Computed values

We ran DFT-PBEsol on Cs2AgTaS4 in Fddd (-1.5% uniaxial strain along [100]) (remark: doubtful) and found that its electron band mass is 1.06 mₑ. When Sr2MgTeO6 in #12 is calculated with DFT-PBE, the electron band mass is 0.44 mₑ. When SrSnS3 in #186 is calculated with DFT-PBE (remark: doubtful: the gap is so narrow that the bands may be inverted), the electron band mass is 0.71 mₑ. We ran SCAN on CaB2PtO6 in #148 (ε_biax = +1.5% in the (10-10) plane, all other strains zero) (remark: doubtful) and found that its electron band mass is 2.47 mₑ. When Ba8Sb4OH2 in I4/mmm is calculated with DFT-PBEsol, the electron band mass is 0.16 mₑ. When YInAlGaO6 in #146 is calculated with DFT-r2SCAN, the electron band mass is 0.36 mₑ. When Zn3S2Se in #156 (ε_biax = +4.5% in the (0001) plane, all other strains zero) is calculated with DFT-r2SCAN, the electron band mass is 0.16 mₑ. When ordered LiTa0.5Nb0.5O3 in #5 is calculated with DFT-PBE (remark: doubtful), the electron band mass is 4.24 mₑ. When Ba2ZrPbO6 in Fm-3m (+1.5% biaxial strain in the (111) plane, other dimensions held) is calculated with r²SCAN+rVV10, the electron band mass is 0.37 mₑ. When Na3BiO4 in I-42m is calculated with DFT-r2SCAN, the electron band mass is 0.53 mₑ. We ran PBE+D3(BJ) on ordered In0.5Ga0.5Se in #156 and found that its electron band mass is 0.09 mₑ. We ran DFT-PBE on ordered InGa0.5Al0.5O3 in #8 (-1% uniaxial strain parallel to [010]) and found that its electron band mass is 0.22 mₑ. We ran TPSS on GeSn2N4 in P21/m and found that its electron band mass is 0.12 mₑ. When MgTiGeO5 in #38 is calculated with r²SCAN+rVV10, the electron band mass is 1.12 mₑ. We ran rSCAN on ordered Sn0.75Ge0.25O2 in #3 and found that its electron band mass is 0.21 mₑ. When 2H-silicon carbide in #186 ((0001) plane strained biaxially by -1.5%) is calculated with DFT (LDA), the electron band mass is 0.35 mₑ. In the lab, unstrained SiC (6H, P63mc) shows an electron mass of 0.69 m_e. We ran DFT-PBE on Cd4Al6O12S in #217 (-2% uniaxial strain parallel to [111]) and found that its electron band mass is 0.38 mₑ. We ran revPBE+D3(BJ) on Ge2N2O in #36 ((010) plane strained biaxially by -1%) and found that its electron band mass is 0.34 mₑ. We ran r²SCAN+rVV10 on Al4TeSeS2 in P3m1 and found that its electron band mass is 0.77 mₑ. We ran TPSS on mercuric sulfate in #216 (external pressure of 6 GPa) and found that its electron band mass is 0.46 mₑ. We ran vdW-DF2 on vanadyl arsenate in #2 and found that its electron band mass is 4.00 mₑ. When ordered Sr0.5Ca0.5HfO3 in #121 is calculated with mBJ, the electron band mass is 0.95 mₑ. We ran DFT-PBE on ordered Ge1.5Sn1.5N4 in #44 (remark: doubtful: the gap is so narrow that the bands may be inverted) and found that its electron band mass is 0.10 mₑ. When ordered Sn0.5Ge0.5TiO4 in #143 (external pressure of 6 GPa) is calculated with DFT (LDA), the electron band mass is 1.45 mₑ. When ordered GeS0.5Te0.5 in #8 is calculated with DFT-PBEsol, the electron band mass is 0.15 mₑ. We ran LAK on ordered Mg0.75Hg0.25S0.25Te0.75 in #25 and found that its electron band mass is 0.23 mₑ. When ordered AlTe0.25Se0.5S0.25 in #156 is calculated with DFT (LDA), the electron band mass is 0.47 mₑ. When SnZrN2 in #46 is calculated with DFT-PBE, the electron band mass is 0.43 mₑ. When HfSi2O6 in #5 ((001) plane strained biaxially by +1.6%) is calculated with DFT-PBE, the electron band mass is 0.57 mₑ. We ran rSCAN on Al6PAs5 in #6 ((001) plane strained biaxially by -1.5%) and found that its electron band mass is 0.31 mₑ. We ran DFT-r2SCAN on MgLaAlO4 in #107 and found that its electron band mass is 0.38 mₑ. We ran DFT-PBE on β-Li3PO4 in Pmn21 (+2.4% uniaxial strain along [001], other dimensions held) and found that its electron band mass is 0.61 mₑ.